First-principles data

r2SCAN+rVV10 with HSE06 band edges run on cubic zinc telluride (No. 216), Auᵢ, best-case growth conditions for incorporation, μ_Au = 0 eV with the elemental standard state as zero (remark: a lower state may be missing; not checked against measurements) finished: charge-state +1 formation energy (E_F at the VB maximum) = 0.75 eV, charge-state -1 formation energy (E_F at the VB maximum) = 4.16 eV
r2SCAN+rVV10 run on MgO(111) (hydroxylated, initial bridging OH: 13.1 nm⁻², OH replaced by Cl: 13.1 nm⁻²), lateral cell area of 0.92 nm² (remark: a rebuilt layer, which a real surface needn't reach) finished: average Bader charge on added Cl atoms coordinated to 2 Mg = -0.86 e, mean Cl-Mg bond length for added Cl bonded to 2 Mg = 2.389 Å